Calculated properties

Q: What does r2SCANh give for LiBe<sub>2</sub>AlO<sub>4</sub> in R-3m, no. 166?
A: The formation energy is -2.96 eV/atom.